Calculated properties

- Sb$_{2}$STe$_{2}$ in P$\bar{1}$, triclinic, neutral vacant tellurium site (site 1 of 3), supercell size: 30 atoms: r2SCAN+D3(BJ) mean radial displacement of the defect's first coordination shell (positive outward) -0.146 Å, greatest distance moved by any host atom 0.550 Å